According to DFT-r2SCAN, SnCaLi<sub>2</sub> (space group Fm-3m) has a ρ<sub>calc</sub> of 3.46 g cm⁻³, an energy above the lowest-energy combination of other phases of -43 meV/atom, a cohesion energy of 2.70 eV atom⁻¹ and an electronic DOS g(E<sub>F</sub>) of 0.02 per eV per atom.

According to DFT-r2SCAN, OsCaRbO<sub>4</sub> (space group P4/nmm) has a maximum local magnetic moment of 1.07 Bohr magnetons, a spontaneous magnetization of 0.00 T and a lowest energy among non-FM spin configurations, referenced to FM of -145 meV per magnetic atom.